| formula | system | method | average effective coordination number of Cl | average bond length l$_{av}$ of Cl [Å] |
|---|---|---|---|---|
| non-polar orthorhombic (Pbcn) ZrO2 with Y on 6.25% of the cation sites and Cl on 3.12% of the anion sites | stress-free, one quasi-random Zr30Y2O62Cl2 cell | r2SCAN+rVV10 | 3.5 | 2.622 |